DFT results

amorphous InGaZnO4 of low density (5.24 g/cm³), O atom (bonded to 1 In, 1 Ga and 1 Zn; 2.96 Å from the defect) at an O vacancy holding one H (charge -1; as H on metal; the missing O was bonded to 2 Ga and 1 Zn; nearest metals Zn at 1.5 Å, Ga at 1.7 Å, Ga at 2.1 Å, In at 3.3 Å and In at 3.8 Å) / DFT (r2SCAN) (remark: such values missed their lab check; a learned potential made the glass; metals trap two of the electrons, and in HSE06 such forms are almost never as stable as charge +1) / C_Q (e²qQ/h) of ¹⁷O 5.18 MHz / η (EFG) 0.85